Computed values

Mn2Co3Si [P6_3/mmc, no. 194] by DFT (PBEsol) → elastic tensor component C13 106.0 GPa, elastic tensor component C33 289.2 GPa, elastic tensor component C44 70.56 GPa, highest spin magnetic moment among all atomic sites 3.179 Bohr magnetons, Poisson's ratio (Hill) 0.311, polycrystalline P-wave velocity 5.968 km/s
tantalum monosulfide (TaS) [I4_1md, no. 109] by DFT (r2SCAN) → elastic tensor component C13 147.0 GPa, elastic tensor component C33 296.7 GPa, elastic tensor component C44 103.6 GPa, Poisson's ratio (Hill) 0.292, polycrystalline P-wave velocity 5.478 km/s, S-wave velocity of the polycrystalline material 2.971 km/s